crystal & symmetry & case & theory & remark & defect formation energy [eV] \\
\hline
HfCoAl & P31m & neutral V_Co center (6-fold site), 27-atom cell, from the pure elements & MS-PBEl & doubtful: it includes the strain energy of another functional's geometry & 0.87 \\
V3PdCu & I4mm & neutral Pd vacancy, 25-atom cell, from the pure elements & HSE & doubtful: it includes the strain energy of another functional's geometry & 2.24 \\
Pd2S3 & Pmmn & neutral V_Pd center, 30-atom cell, Pd-rich & HSE06+D3(BJ) & doubtful: it includes the strain energy of another functional's geometry & 3.06 \\
ScIr6Si4 & P-6m2 & neutral Ir vacancy (11-fold site), 33-atom cell, from the pure elements & r²SCAN & - & 1.75 \\
RbEuO2 & R-3m & neutral V_Rb center, 28-atom cell, from the pure elements & r²SCAN & doubtful: it includes the strain energy of another functional's geometry & 2.12 \\
CaRhAl11 & P-1 & neutral Al interstitial, 26-atom cell, from the pure elements & SevenNet-l3i5 (machine-learned potential) & - & 1.31 \\
Cd2SnGeAs4 & I-42m & neutral Cu interstitial, 32-atom cell, from the pure elements & r2SCAN+SOC & doubtful: it includes the strain energy of another functional's geometry & 0.94 \\
Cd2Hg2Se3Te & P3m1 & neutral Hg vacancy (next to 4 Se), 32-atom cell, from the pure elements & GGA-PBEsol & - & 2.00 \\